decomposition of chemisorbed or physisorbed C2H5 to surface-bound C2H4 and H on Al/Sc-terminated Al3Sc(111) by r2SCAN+rVV10//rev-vdW-DF2 (remark: the same calculation in rev-vdW-DF2 missed its lab check) => E_a from the adsorbed reactant 0.92 eV
clean Mo(110), band of the symmetric N-H stretch of NH2 bonded to two Mo (one mode per cell) at the reacting site after the step NH3 → NH2* + H* (NH3 dissociates at a bond to H), simulation cell of 1.1 nm² by DFT (PBEsol) (remark: not checked against measurements; the product may have lower forms) => infrared intensity I_⊥ (per cell, field perpendicular to the surface plane) 1.4 km/mol
first intermediate in the aqueous cleavage of the Si-O bond of SiH3-OH by HF, 3 further explicit waters, etchant at 1 mol/L, associative path; at this point: adduct by ωB97M-V/SMD//B3LYP-D4 => Wiberg bond index of the Si–O bond to the leaving group 0.46, partial charge on the central Si from IAO population analysis 1.07 e, leaving O atom charge (IAO) -0.85 e, Wiberg bond index of the newly formed Si–F bond 0.42
non-crystalline In–Ga–Zn oxide with [In]:[Ga]:[Zn] = 1:1:2, In atom (with a share of the trapped electrons; neighbours O at 2.20, 2.24, 2.27 and 2.33 Å; nearest metal Zn at 2.77 Å; 1.72 Å from the defect) at an O vacancy (charge 0; the missing O was bonded to 2 In and 2 Zn; nearest metals Zn at 1.7 Å, In at 1.7 Å, In at 2.3 Å, Zn at 3.0 Å and Ga at 3.5 Å) by r2SCAN meta-GGA (remark: a learned potential made the glass; the structure isn't a minimum in HSE06) => sphere-projected s population difference for the same atom (defective minus defect-free) 0.14